DFT results

V_SiH_2 complex near the SiO2/Si0.75Ge0.25(001) interface with the Si0.75Ge0.25 strained to Si, z = 3.5 Å into Si0.75Ge0.25, with z = 0 at interface 1; r2SCAN (remark: one site in one model; this method missed its lab check); relaxed Si-H bond length, charge 0: 1.481 Å; ν̃_harm(Si-H), charge state 0: 2214 1/cm; anharmonic Si-H stretch wavenumber, charge state 0: 2132 1/cm; harmonic Si–D stretching frequency, charge state 0: 1593 1/cm; anharmonic ν(Si-D), q = 0: 1550 1/cm